First-principles data

Compound, Space group, Theory, Calculated smallest direct gap [eV], Calculated E_gap with SO coupling [eV]
CaGeF₆, R-3, HSE06 hybrid DFT, 9.03, 8.98